Relaxed structures from a DFT study of the aqueous oxidation of the Ge-Ge bond of GeH(GeH3)2-GeH3 (a cluster model of germanium) by H2SO5; 3 further explicit waters, its parts already together, one-step oxidation

They can include metastable forms and fragments. Learned potentials proposed many of the starting structures.

The reactants' complex (4 Ge, 18 H, 8 O and 1 S atoms, singlet), relaxed in B3LYP-D4 in a continuum of water:
31
pbc="F F F"
Ge -0.475 -2.741 -1.982
Ge -0.441 -0.418 -2.736
Ge -2.571 0.697 -2.315
Ge 1.429 0.863 -1.833
O 1.716 -1.523 1.291
O 0.409 -1.09 0.877
S -0.728 -1.458 2.03
O -1.875 -0.827 1.402
O -0.273 -0.791 3.253
O -0.774 -2.895 2.145
O -1.353 2.001 1.038
O 0.427 1.713 2.836
O 2.691 0.999 1.779
H 0.894 -3.175 -1.42
H -0.811 -3.668 -3.173
H -1.546 -2.966 -0.899
H -0.24 -0.444 -4.274
H -2.39 2.229 -2.261
H -3.19 0.24 -0.981
H -3.58 0.378 -3.441
H 1.039 1.654 -0.569
H 2.62 -0.049 -1.474
H 1.916 1.886 -2.886
H 2.146 -0.651 1.5
H -0.955 2.126 0.16
H -0.249 1.941 2.082
H -1.7 1.084 1.025
H 0.145 0.797 3.147
H 1.336 1.556 2.409
H 2.907 1.424 0.931
H 3.477 1.11 2.339

The products' complex (4 Ge, 18 H, 8 O and 1 S atoms, singlet), relaxed in B3LYP-D4 in a continuum of water:
31
pbc="F F F"
Ge 0.805 -0.146 2.932
Ge -1.369 0.032 1.836
Ge -3.003 1.601 2.743
Ge -0.498 -3.235 -0.619
O -0.507 -1.659 -1.57
O -1.026 0.57 0.039
S -0.407 1.971 -0.355
O 1.017 1.913 -0.006
O -0.633 2.065 -1.799
O -1.123 2.982 0.409
O 2.857 -0.014 -0.541
O 1.681 -0.945 -2.616
O 1.013 1.234 -3.796
H 1.414 1.249 3.145
H 0.581 -0.82 4.3
H 1.753 -1.014 2.088
H -1.981 -1.339 1.499
H -2.301 2.836 3.329
H -3.771 0.874 3.866
H -3.989 2.021 1.64
H -1.957 -3.556 -0.27
H 0.372 -3.019 0.627
H 0.114 -4.223 -1.617
H -0.749 -0.884 -1.015
H 2.191 0.674 -0.293
H 2.214 -0.628 -1.796
H 2.858 -0.643 0.198
H 1.466 -0.093 -3.146
H 0.775 -1.274 -2.224
H 0.452 1.618 -3.078
H 1.75 1.853 -3.912

The reactants' complex (4 Ge, 18 H, 8 O and 1 S atoms, singlet), relaxed in B3LYP-D4 in a continuum of water:
31
pbc="F F F"
Ge 1.597 -0.997 -0.699
Ge 2.329 -0.173 1.475
Ge 4.616 0.659 1.29
Ge 0.91 1.596 2.368
O -1.211 1.58 -0.483
O -2.215 1.844 -1.482
S -1.717 1.373 -2.954
O -0.461 1.98 -3.258
O -1.486 -0.131 -2.812
O -2.869 1.678 -3.748
O -3.323 -1.516 -1.859
O -2.471 -0.369 0.648
O -0.889 -1.967 2.236
H 0.189 -1.621 -0.635
H 2.576 -2.082 -1.201
H 1.586 0.147 -1.731
H 2.325 -1.355 2.476
H 4.679 1.828 0.284
H 5.576 -0.446 0.796
H 5.139 1.173 2.649
H 1.443 2.051 3.745
H -0.55 1.136 2.553
H 0.923 2.82 1.429
H -0.428 -1.34 2.817
H -2.31 -0.706 -2.458
H -3.193 -2.458 -2.06
H -4.223 -1.301 -2.16
H -1.904 -0.971 1.189
H -2.805 -0.905 -0.096
H -1.648 0.794 0.009
H -0.185 -2.323 1.671
